First-principles data

With r2SCAN+D4, we obtain for Cd9Zn2HgS12 [Cm, #8] (remark: doubtful: it includes the strain energy of another functional's geometry) an enthalpy of mixing ΔH_mix from the Cm end members Cd3ZnS4 and Cd3HgS4 of -3.405 meV per atom.